According to DFT (PBEsol), In6AlGaN8 (Cm) (remark: doubtful: the cell and its end members may not have kept one structure) has an In3AlN4–In3GaN4 mixing energy (C2/m endmembers as reference) of 0.671 meV atom⁻¹.